Simulation summary

Task: estimate the r2SCAN result for tetragonal MoTc$_2$Si (P4$_2$/n, no. 86).
Answer: D$_{calc}$ 9.34 g/cc, energy relative to competing phases 66 meV per atom, cohesive energy per atom 5.96 eV per atom and DOS at the Fermi level 0.68 per eV per atom

Q: What does r2SCAN+rVV10 give for trigonal KTh$_2$Sb$_3$ (P-3m1, no. 164)?
A: The D$_{calc}$ is 6.68 g/cc and the cohesive energy per atom is 4.61 eV per atom.

Q: What does r2SCAN give for CuHf4Se4S4 (F-43m)?
A: The atomic volume is 23 A^3/atom.

Task: estimate the r2SCAN result for La2NiN (Cmcm).
Answer: shear modulus 36 GPa and elastic modulus (E) 94 GPa

Task: estimate the r2SCAN result for triclinic Te$_{20}$O$_{41}$ (P1, no. 1).
Answer: hole self-trapping energy 1.27 eV and self-trapped hole level depth 2.56 eV

Q: What does r2SCAN give for orthorhombic Y$_3$Pd$_5$ (Cmcm, no. 63)?
A: The ΔH$_f$ is -0.9 eV per atom.

Task: estimate the r2SCAN result for orthorhombic LiYO$_2$ (Pnma, no. 62).
Answer: hole self-trapping energy 0.53 eV and self-trapped hole level depth 1.64 eV

Task: estimate the r2SCANh result for triclinic RaCa$_7$W$_8$O$_{32}$ (P1, no. 1).
Answer: D$_{calc}$ 6.36 g/cc and energy relative to competing phases 22 meV per atom

Q: What does r2SCAN give for Ta36AuSi17C18 (P-6m2)?
A: The atomic volume is 14 A^3/atom.

Q: What does HSE06 give for tetragonal HfTa$_2$N (P4/nmm, no. 129)?
A: The calculated energy band gap is 0.0 eV.

Task: estimate the r2SCAN+rVV10 result for monoclinic La$_4$Pd$_2$ThTe$_8$ (Pm, no. 6).
Answer: atomic volume 32 A^3/atom

Q: What does r2SCAN give for orthorhombic Pb$_{12}$Ti$_{10}$NbTcO$_{36}$ (Fmm2, no. 42)?
A: The shear modulus is 44 GPa and the elastic modulus (E) is 110 GPa.

Q: What does r2SCAN give for Sr3YScO6 (R-3c)?
A: The magnetic moment per atom is 0.0 μB/atom.

Q: What does r2SCAN give for monoclinic Ni$_5$Zn$_3$Al$_2$ (C2/m, no. 12)?
A: The D$_{calc}$ is 7.75 g/cc, the energy relative to competing phases is 9 meV per atom, the cohesive energy per atom is 3.90 eV per atom and the DOS at the Fermi level is 0.45 per eV per atom.

Task: estimate the r2SCAN result for cubic CoBe$_4$Al (F-43m, no. 216).
Answer: atomic volume 9 A^3/atom

Q: What does r2SCAN give for triclinic Sr$_7$Ag$_{24}$BeF$_{48}$ (P1, no. 1) (remark: the magnetic order is undecided)?
A: The maximum on-site magnetic moment is 0.52 μB, the saturation magnetization is 0.06 T and the energy by which FM order is favored over the best competing order is -1 meV per magnetic atom.